Compound & Symmetry & System & Functional & Substitutional energy [eV] \\
\hline
Zn$_2$BiVO$_6$ & P$\bar{1}$, #2 & cadmium dopant on a bismuth site (Cd$_\text{Bi}$), 1 of 4 replaced & HSE06 & 2.37 \\
ordered Ga$_{0.5}$Al$_{0.5}$P$_{0.5}$Sb$_{0.5}$ & P$\bar{4}$m2, #115 & sulfur dopant on a phosphorus site (S$_\text{P}$) (next to 4 Al), 1 of 8 replaced & PBEsol & 0.03 \\